Task: estimate the r²SCAN result for monoclinic Sr2MgIr2 [C2/c, no. 15].
Answer: enthalpy of formation -0.28 eV atom⁻¹

Task: estimate the r2SCAN+U result for Sr4CoMn2O9 [P1].
Answer: valence band edge splitting ΔE_v between spin channels 0.00 eV and energy separation between the spin-up and spin-down conduction band minima 0.00 eV

Q: What does r²SCAN give for tetragonal Co3Pd [I4/mmm, no. 139]?
A: The absorptive part of the interband relative permittivity at 3 eV is 13 and the absorptive part of the interband relative permittivity at 5 eV is 6.6.

Task: estimate the r²SCAN result for La4PtAg3 [P4/mmm].
Answer: absorptive part of the interband relative permittivity at 3 eV 7.3 and absorptive part of the interband relative permittivity at 5 eV 7.0

Task: estimate the r²SCAN result for hexagonal RbZn3F9 [P6/mmm, no. 191].
Answer: V_zz(Rb) 2.91 ×10²¹ V/m², η_Q(Rb) 0.00, unsigned quadrupole coupling constant (QCC) of Rb 9.39 MHz, maximum rubidium nuclear quadrupole resonance (NQR) frequency 4.70 MHz, V_zz(Zn) 1.55 ×10²¹ V/m² and η_Q(Zn) 0.20

Task: estimate the r²SCAN result for Cr6Rh5Ir [Immm].
Answer: first-neighbor distance r(Cr–Ir) 2.66 Å and first-neighbor distance r(Cr–Rh) 2.66 Å

Task: estimate the r²SCAN result for tetragonal YSc2MgO [P4/mmm, no. 123].
Answer: first-neighbor distance r(Sc–O) 2.26 Å, first-neighbor distance r(Y–O) 2.39 Å and first-neighbor distance r(Y–Mg) 3.20 Å

Q: What does r2SCAN+rVV10 give for rhombohedral Hf2SbSe2 [R-3m, no. 166]?
A: The σ_abs/V for a small spherical nanoparticle in water at λ = 400–700 nm is 13 μm²/μm³ and the σ_abs/V for a small spherical nanoparticle in water at λ = 700–1350 nm is 8.8 μm²/μm³.

Q: What does r²SCAN give for hexagonal BaRh6Ge4 [P-6m2, no. 187]?
A: The bulk modulus K is 169 GPa.

Q: What does r2SCAN+rVV10 give for cubic plutonium monotelluride [Pm-3m, no. 221]?
A: The σ_abs/V for a small spherical nanoparticle in water at λ = 400–700 nm is 9.9 μm²/μm³ and the σ_abs/V for a small spherical nanoparticle in water at λ = 700–1350 nm is 7.8 μm²/μm³.

Q: What does r²SCAN give for trigonal SrAl2Sn2 [P-3m1, no. 164]?
A: The PDOS(E_F) of strontium 4d orbitals per eV per atom of Sr is 0.10, the PDOS(E_F) of aluminum 3p orbitals per eV per atom of Al is 0.059, the PDOS(E_F) of tin 5s orbitals per eV per atom of Sn is 0.018 and the PDOS(E_F) of tin 5p orbitals per eV per atom of Sn is 0.12.

Task: estimate the r²SCAN result for iridium-193 Mössbauer spectra of trigonal Mg3IrCu2 [P-3m1, no. 164].
Answer: Ir Mössbauer shift δ (w.r.t. Ir metal) 0.56 mm/s